| crystal | case | method | remark | energy of reaction of ½N2 with the oxygen vacancy of charge 0 to give a filled site of charge -1 (Fermi level at the bottom of the conduction band, negative if energetically favourable) [eV] | energy of reaction of ½N2 with the oxygen vacancy of charge +2 to give a filled site of charge -1 (Fermi level at the bottom of the conduction band, negative if energetically favourable) [eV] |
|---|---|---|---|---|---|
| N_O in a-InGaZnO4 (cooling rate 3 K/ps) | O site, original bond lengths Ga–O 1.85 Å, Zn–O 1.96 Å, In–O 2.16 and 2.38 Å | hybrid DFT (HSE06) | a learned potential made the glass; not checked against measurements, and a related check on crystals missed; one site in one model | -0.32 | -1.96 |